Calculated properties

amorphous TiO<sub>2</sub> with 4.1 OH/nm², reaction O-[C5H13O2Si]* + MoCl5 → O-MoCl4* + [C5H13O2Si]Cl at a full inhibitor layer of trimethoxy(propyl)silane (bound by Si(nPr)(OMe)3 + H* → SiC5H13O2* + CH4O; 2.0 per nm²), 10 Pa gas pressure, 1.46 nm² cell | transition-state theory on r2SCAN+rVV10 (remark: not checked against measurements; an unconfirmed saddle; one patch of a glass that a learned potential made; with estimated vibrations) | log10 of the frequency factor for reaction of the adsorbed molecule in s⁻¹ at 400 °C 11.2 | log10 of the rate constant from the adsorbed state in s⁻¹ at 400 °C 0.1
β-phase Si3N4(0001) with 6.0 NH2 and 6.0 NH per square nanometre and AlCl3 adsorbed on it, non-dissociative adsorption, θ = 0.67 nm⁻² | rev-vdW-DF2//r2SCAN+rVV10 (remark: not checked against measurements) | ΔE<sub>ads</sub> relative to ½ Al<sub>2</sub>Cl<sub>6</sub>(g) -1.55 eV
monoclinic HfO<sub>2</sub> in P2<sub>1</sub>/c, complex formed by sulfur substituting for oxygen and interstitial fluorine (S<sub>O</sub>–F<sub>i</sub>), charge -1, on the O site with 3 Hf at 2.04 to 2.14 Å, atom: F with 3 Hf at 2.14 to 2.55 Å, 5 O at 2.26 to 2.58 Å and 1 S at 2.61 Å, part of the defect | r2SCAN ΔSCF (remark: such values missed their lab check, which had only other elements) | ΔE<sub>B</sub>(F 1s) relative to F_O (q = +1) -2.24 eV | initial-state contribution to the F 1s core-level shift relative to substitutional F on the O site in charge state +1 -1.99 eV | F 1s XPS shift due to final-state effects (referenced to fluorine substituting for oxygen in the +1 charge state) -0.25 eV
amorphous SiO<sub>2</sub> with 4.1 OH groups/nm², C atom (in C2H4; bonded to 2 H and C, and to Si of the surface) of reacted C2H4 (inserted into a surface Si-O bond), adsorbed at an areal density of 0.69/nm² | r2SCAN on r2SCAN+rVV10 geometries (remark: one small patch, and a learned potential made the glass; the surface is metastable, as it has a lower form; other products may be lower) | Q<sub>Bader</sub> of C (ground state) -0.76 e | Q<sub>Bader</sub> of C (final state, incl. core-hole charge) -1.40 e | screening electrons gained by the adsorbate with the core hole (Bader count, which overstates charge transfer) 0.30
H atom elimination from PH<sub>2</sub> upon gas-phase electron capture to leave the PH⁻ anion | CCSD(T)//ωB97X-D3(BJ) (remark: not checked against measurements) | thermochemical threshold at 0 K 2.27 eV
perovskite (BaZrO<sub>3</sub>)_8 containing 4 substitutional Ca at Ba positions, one quasi-random cell, stress-free, space group Pm | r2SCAN+rVV10 (remark: not checked against measurements) | maximum displacement of oxygen atoms from their ideal sites 0.57 Å
CoAl in Pm-3m, free-standing 1.2 nm thick (110) film, 6 atomic layers, with 8.9 Cl atoms/nm² adsorbed in an ordered layer on the top face | DFT-PBEsol | density of states at the Fermi energy per conductor atom 0.452 states/(eV atom)
4H-SiC(0001):H (1 H per top Si), etch step (*C)3SiH + HCl(g) → (*C)2SiHCl + *CH (HCl breaking the Si-C back bond), cell area 0.98 nm² | r2SCAN+rVV10 (remark: on the hexagonally stacked one of this polytype's two terraces; charges from the smooth valence density) | transition-state Bader charge q of the reacting carbon atom -2.46 e | transition-state Bader charge q of the reacting silicon atom 2.66 e | transition-state Bader charge q of the reacting chlorine atom -0.57 e | transition-state Bader charge q of the reacting hydrogen atom 0.28 e
CaMo6S8 in R-3, r2SCAN structure | DFT (r2SCAN) | a-axis ρ₀λ figure of merit in the constant-mean-free-path approximation 39.7 ×10⁻¹⁶ Ω m² | ρλ along the c axis at constant λ 28.7 ×10⁻¹⁶ Ω m² | resistivity times electron mean free path (same λ for all states, from the directional mean of the conductivity) 35.2 ×10⁻¹⁶ Ω m²
Cl substituting for Al at the Σ3 (111)[1-10] symmetric tilt grain boundary in CsCl-type NiAl, 7.04 solute atoms per nm² | PBEsol + Landauer transport (remark: the same calculation in r2SCAN missed its lab check on pure metals' clean boundaries; the solute changed the boundary's structure; the solute may have parted the grains; may not be converged) | added area-specific resistance vs. the undoped boundary 4.55 fΩ m² | areal resistance 5.23 fΩ m² | electron reflection coefficient R (mean) 85.0 % | Landauer–Büttiker conductance per unit area 0.1626 ×10¹⁵ S/m²
Ru(Me-amd)(CO) adsorbed on Ru(0001), Me-amd: N,N'-dimethylacetamidinate | rev-vdW-DF2 | length of the Ru–C bond in the adsorbed state 2.01 Å | length of the C–O bond in the adsorbed state 1.19 Å
wurtzite AlN with substitutional Be (2.08% of cations) and substitutional O (2.08% of anions), zero external stress, single Al<sub>47</sub>BeN<sub>47</sub>O SQS cell, concerted ferroelectric switching via layered hexagonal geometry | DFT (LDA) (remark: the same calculation in r2SCAN+rVV10 missed its lab check; real films switch at far lower fields) | E<sub>c</sub> (intrinsic, max. path slope, forward) 28.1 MV/cm | theoretical intrinsic coercivity from the steepest slope of the polarization-reversal path, backward 28.2 MV/cm
bare Co(0001), HfI4 adsorbed, 0.84 nm² cell | r2SCAN+rVV10 | minimum Hf(molecule)–Co(surface) distance 2.30 Å | minimum I(molecule)–Co(surface) distance 2.67 Å | maximum adsorption-induced Hf–I bond stretching in the molecule 14 % | Bader charge of the adsorbate -0.22 e
the gas-phase reaction ZrCl3(StBu) → ZrCl3 + StBu | PBE0-D3(BJ) | d(Zr-S) to the leaving ligand in the reactant 2.387 Å | Σ(Wiberg-Mayer bond orders) to the leaving ligand 1.18 | inverse compliance constant of the breaking bond 208 N/m | total Bader charge of the departing ligand in the reactant complex -0.45 e | electronic dissociation energy to frozen fragments 382 kJ mol⁻¹
stack of two antiparallel HfS<sub>2</sub> monolayers slipping from the AbC AcB to the AbC BaC stacking sequence, under 2 GPa of vertical compressive stress, atomic planes lettered upward, capitals mark anions | rev-vdW-DF2 (remark: not checked against measurements; sensitive to the choice of valence shells) | shear domain wall energy (Frenkel-Kontorova model) 0.910 eV/nm | Frenkel-Kontorova tensile soliton energy 1.415 eV/nm | width of a tensile stacking boundary according to the Frenkel-Kontorova model 5.35 nm
2nd TS for Ge-Si cleavage with HF<sub>2</sub>⁻(aq) as the etching species and the GeH<sub>2</sub>(OH)-SiH<sub>3</sub> cluster standing in for SiGe, 3 further explicit waters, etchant at 1 mol/L, direct path with no adduct; at this point: 2 H transfers | B3LYP-D4/C-PCM | length of the Ge–Si bond to the leaving group 3.868 Å | imaginary frequency magnitude 619 cm⁻¹